Calculated properties

the elementary step CHCHCHCC* + * → CHCHCH* + C2* on Si-terminated CoSi2(111) was studied in RPBE//rev-vdW-DF2 (remark: not checked against measurements), where its energy of reaction with all species adsorbed separately equals 0.58 eV.